Simulation summary

crystal & symmetry & case & functional & remark & result \\
\hline
m-ZrO2 & - & tin at the zirconium position, net spin moment: 1 μB for charge +1, 0 μB for charge 0 & DD-r²SCAN & such values missed their lab check & vertical emission energy if radiative (electron capture at charge +1) 4.02 eV \\
4H-SiC & P63mc & S on C's site next to interstitial C, on the quasi-cubic site of C, net spin 1 μB at charge +3 and 0 μB at charge +2, in a metastable form at charge +2 & HISS & the pair isn't bound at some charges; such values missed their lab check & vertical emission energy if radiative (electron capture at charge +3) 1.99 eV; vertical photoionization energy (electron release from charge +2) 3.54 eV; vertical emission energy if radiative (hole capture at charge +2) 0.14 eV; vertical photoionization energy (hole release from charge +3) 1.69 eV \\